Simulation summary

compound	space group	case	theory	remark	isotropic ⁴³Ca hyperfine coupling a [MHz]	anisotropic ⁴³Ca hyperfine constant b (A∥ = a + 2b) [MHz]
monoclinic HfO2	P21/c	Ca on Hf's site next to Sn on Hf's site, charge -1, spin 1/2, about C1 symmetry, nucleus: Ca with 7 O at 2.19 to 2.44 Å, part of the defect, 2.44 Å from the atom with the most spin	r2SCAN on HSE06 geometries	this charge is never the stable one; the isotropic part lacks core polarization	-6.20	-1.58